DFT results

crystal; symmetry; functional; calculated minimum direct band gap [eV]
Na3Ba2CaP2Bi; Amm2; HSE06 hybrid DFT; 1.337